{"formula": "hexagonal YCo₄Al", "sg": "P6̄m2", "xc": "r2SCAN meta-GGA", "bare intraband plasma frequency ħω_p [eV]": 4.24, "smallest principal Drude plasma energy ħω_p [eV]": 3.75, "energy of the lowest plasmon mode [eV]": 15.32, "negative of the ratio of the real to the imaginary part of the permittivity at 633 nm": 0.44, "solar-weighted absorptance of an optically thick sample [%]": 34, "luminous transmittance of a 10 nm thick film [%]": 24}
{"formula": "tetragonal TaNi₅Zn₂", "sg": "I4/mmm", "xc": "r2SCAN meta-GGA", "bare intraband plasma frequency ħω_p [eV]": 3.16, "smallest principal Drude plasma energy ħω_p [eV]": 2.75, "energy of the lowest plasmon mode [eV]": 15.48, "solar-weighted absorptance of an optically thick sample [%]": 40, "luminous transmittance of a 10 nm thick film [%]": 12, "hyperbolic bandwidth [eV]": 0.00}
{"formula": "hexagonal VNi₆Cu₂", "sg": "P6̄2m", "xc": "r2SCAN meta-GGA", "bare intraband plasma frequency ħω_p [eV]": 3.99, "smallest principal Drude plasma energy ħω_p [eV]": 2.19, "energy of the lowest plasmon mode [eV]": 11.01, "negative of the ratio of the real to the imaginary part of the permittivity at 633 nm": 0.24, "solar-weighted absorptance of an optically thick sample [%]": 32, "luminous transmittance of a 10 nm thick film [%]": 15}
{"formula": "Ti3Nb2Mo3", "sg": "Immm", "xc": "r2SCAN meta-GGA", "bare intraband plasma frequency ħω_p [eV]": 5.40, "smallest principal Drude plasma energy ħω_p [eV]": 4.98, "energy of the lowest plasmon mode [eV]": 10.96, "negative of the ratio of the real to the imaginary part of the permittivity at 633 nm": 0.13, "solar-weighted absorptance of an optically thick sample [%]": 33, "luminous transmittance of a 10 nm thick film [%]": 17}
{"formula": "IrPdBi6", "sg": "R-3", "xc": "r2SCAN+rVV10", "bare intraband plasma frequency ħω_p [eV]": 4.34, "smallest principal Drude plasma energy ħω_p [eV]": 3.85, "energy of the lowest plasmon mode [eV]": 15.49, "negative of the ratio of the real to the imaginary part of the permittivity at 633 nm": 0.71, "solar-weighted absorptance of an optically thick sample [%]": 28, "luminous transmittance of a 10 nm thick film [%]": 18}
{"formula": "Y5SnSe4", "sg": "I4/m", "xc": "r2SCAN+rVV10", "bare intraband plasma frequency ħω_p [eV]": 4.54, "smallest principal Drude plasma energy ħω_p [eV]": 4.37, "energy of the lowest plasmon mode [eV]": 16.37, "solar-weighted absorptance of an optically thick sample [%]": 51, "luminous transmittance of a 10 nm thick film [%]": 53, "hyperbolic bandwidth [eV]": 0.00}
{"formula": "tetragonal La₂YInO", "sg": "P4/mmm", "xc": "r2SCAN+rVV10", "bare intraband plasma frequency ħω_p [eV]": 3.74, "energy of the lowest plasmon mode [eV]": 12.58, "negative of the ratio of the real to the imaginary part of the permittivity at 633 nm": 0.41, "solar-weighted absorptance of an optically thick sample [%]": 43, "luminous transmittance of a 10 nm thick film [%]": 30, "hyperbolic bandwidth [eV]": 0.00}
{"formula": "CaPd2Al", "sg": "Pmmn", "xc": "r2SCAN meta-GGA", "bare intraband plasma frequency ħω_p [eV]": 4.90, "smallest principal Drude plasma energy ħω_p [eV]": 2.67, "energy of the lowest plasmon mode [eV]": 6.90, "negative of the ratio of the real to the imaginary part of the permittivity at 633 nm": 0.95, "solar-weighted absorptance of an optically thick sample [%]": 33, "luminous transmittance of a 10 nm thick film [%]": 43}